Simulation summary

- wurtzite ZnO with Na on 8.33% of the cation sites and In on 8.33% of the cation sites, stress-free, one quasi-random Zn40Na4In4O48 cell: r2SCAN+rVV10 mass density 5.570 g cm⁻³, effective polar phonon wavenumber perpendicular to c 384 cm^-1, effective polar phonon frequency along the c axis 353 cm^-1
- Pca2_1 ZrO2:Nb with 12.5% Nb and 3.12% charge-compensating vacancies, both on the cation sublattice, fully relaxed Zr27Nb4O64 supercell, one special quasi-random structure: r2SCAN+rVV10 mass density 5.963 g cm⁻³, effective phonon frequency of the polar modes 294 cm^-1
- wurtzite-structure Ga0.75Sc0.25N with 2.08% of its cation sites occupied by B, fully relaxed Ga35Sc12BN48 supercell, one special quasi-random structure: r2SCAN+rVV10 mass density 5.344 g cm⁻³, effective polar phonon wavenumber perpendicular to c 545 cm^-1, effective polar phonon frequency along the c axis 480 cm^-1
- ditantalum nitride [P-3m1], Cl randomly substituted for N, concentration 18% on the nitrogen sublattice, 6.1 per 100 sites overall: PBEsol (remark: many defects may have changed form on relaxing; not fully relaxed) ρ 15.1 g cm⁻³, relative volume difference from the pristine crystal with the same number of sites (uncertain by 0.5 percentage points or more) 5.2 %